DFT results

HSE06 gives an oxygen vacancy defect (v_{O}) in M'-yttrium tantalate (on the 4g position, fractional coordinates 0.27, 0.44, 0.99) (remark: further charges may be stable) a (+2/0) charge transition level above the VBM of 3.75 eV, a (+2/0) charge transition level below the CBM of 1.92 eV, a (0/-1) charge transition level above the VBM of 5.02 eV, a (0/-1) charge transition level below the CBM of 0.66 eV, a (-1/-2) charge transition level above the VBM of 5.31 eV and a (-1/-2) charge transition level below the CBM of 0.37 eV. HSE06 predicts that substitutional holmium on the strontium site (Ho_{Sr}) in CoSrKH6 (space group F-43m) (remark: further charges may be stable; 4f levels left out) has a (+1/0) charge transition level above the VBM of 3.97 eV and a (+1/0) charge transition level below the CBM of 0.40 eV. HSE06 predicts that a (111) slab of Cu2GdO4 (space group C2/c) (terminated by O over O and GdO, from the bulk band edges) has a VBM depth below vacuum of 6.20 eV. r2SCAN with HSE06 band edges gives Zr on La's site in La3AgSiSe7 (space group P63) a number of unpaired electrons in the +1 charge state of 0.00 and a number of unpaired electrons in the 0 charge state of 1. r2SCAN on a learned potential's paths predicts that vacancy-mediated scandium self-diffusion in Zn4ScLa5 (space group P4/mmm) (path: the easiest) has a migration barrier of 0.99 eV. r2SCAN with HSE06 band edges predicts that substitutional fluorine on the oxygen site (F_{O}) in baddeleyite (zirconium dioxide) (Wyck. 4e, frac. coords 0.43 0.17 0.66, defect's lowest-energy growth limit) (remark: further charges may be stable) has a ΔEf(q = +1) with the Fermi energy at the VBM of -4.31 eV and a ΔEf(q = 0) with the Fermi energy at the VBM of 0.49 eV. r2SCAN+rVV10 gives a neutral tellurium vacancy defect (v_{Te}) in samarium tritelluride (space group Cmcm) (4c site (0, 0.93, 0.25), under Te-rich conditions) an E_f (unrelaxed) of 0.87 eV. r2SCAN with HSE06 band edges predicts that a rhodium antisite on the zinc site (Rh_{Zn}) in Rh2ZnSe4 (space group Fd-3m) has a number of unpaired electrons in the +2 charge state of 1 and a number of unpaired electrons in the -1 charge state of 2. HSE06 gives a (10-1) slab of double perovskite GdSr2SbO6 (terminated by O over O and O, from the bulk band edges) an E_vac − E_CBM of 1.25 eV. HSE06 predicts that Fe on Ga's site next to Hf on Ga's site in β-Ga2O3 (space group C2/m) (remark: shallow levels aren't counted) has a highest stable charge state of 1 e and a minimum stable defect charge q of 0 e. r2SCAN gives a (101) slab of terbium thiophosphate (space group I4_1/acd) (terminated by 3 S over Tb2S2) a surface energy γ of 0.27 J m⁻². r2SCAN+rVV10 with HSE06 band edges predicts that substitutional chlorine on the oxygen site (Cl_{O}) in zirconium molybdate (space group C2/m) (lattice site 4i, frac. coords [0.39, 0, 0.63]) has a photoluminescence linewidth at 300 K for recombination of a valence-band hole with the defect in charge state 0 of 0.70 eV.